Computed values

crystal  space group  theory  result
TaI$_{2}$Cl$_{2}$  Immm  an independent-particle absorption spectrum (r2SCAN+rVV10, shifted to HSE06's gap)  birefringence (λ = 589 nm) 0.315; RI at 589 nm 2.63; calculated offset of the absorption edge above E$_{g}$ 0.61 eV
YAgS$_{2}$  R-3m  r2SCAN+rVV10  mass density 5.13 g/cc; energy relative to competing phases 29 meV/atom; cohesion energy 4.96 eV/atom